## Ti-Cu-Al compound TiCuAl2 (#1)
r²SCAN results
average DOS within approximately ±0.4 eV of the Fermi level: 0.608 states/eV per atom

## In4P2AsSb (#156)
PET-OMat-S+D3(BJ) (machine-learned potential) results
mean atomic volume: 28.6 Å^3/atom

## Ti4NiC2 (Cmcm), Fe substituting for Ni, 1 in 6
HSE results
energy of substitution: 1.75 eV

## Y4GaTeSe2 (#10), neutral Y vacancy (V_Y) (next to 1 Ga, 3 Se and 2 Te), 32-atom cell, from the pure elements
GGA-PBEsol results
E_f: 2.03 eV

## SrTa2Nb2O6 (P4/mmm), neutral O vacancy (4-fold site), 33-atom cell
r2SCAN+rVV10 results
average DOS within approximately ±0.4 eV of the Fermi level: 0.305 states/eV per atom

## Cd2AlGaAs2S2 (Pm)
B1WC results
computed electronic band gap: 1.72 eV

## CoCuCrS4 (P222)
rVV10 results
average DOS within approximately ±0.4 eV of the Fermi level: 0.488 states/eV per atom
DOS spin polarization near EF: -56.08 %
isotropic shear modulus μ (Hill approximation): 14.62 GPa
Young's modulus (Voigt–Reuss–Hill average): 37.99 GPa
Γ-point frequency of the computational cell's topmost phonon branch: 455.5 1/cm
largest on-site spin moment: 1.468 μ_B

## gallium telluride Ga2Te5 (#87), (101)-oriented surface, 20.6 Å film
DFT-LDA results
remark: doubtful: it includes the strain energy of another functional's geometry
specific surface energy: 0.40 J/m^2

## Hf4MoPd (P4/mmm)
GGA-PBEsol results
heat of formation: -0.24 eV per atom

## Y6AsN2S2 (110) (#12), 15.9 Å film
SevenNet-0 (machine-learned potential) results
specific surface energy: 0.62 J/m^2

## rhombohedral BaTiO3 (R3m), Mg substituting for Ti, 1 in 7
r²SCAN results
unit-cell parameter a: 5.692 Å
c: 6.979 Å
⟨d⟩ from the doped site to its 6 NNs: 2.111 Å
ΔV/V (per-atom volumes): 0.475 %

## CaPtPb2O6 (Cmmm), neutral H interstitial, 30-atom cell
AM05 results
average DOS within approximately ±0.4 eV of the Fermi level: 0.107 states/eV per atom